Computed values

EAM (force field) run on TaPd7 (Fm-3m) finished: lowest optical phonon at the zone centre (negative if imaginary) = 35.18 cm⁻¹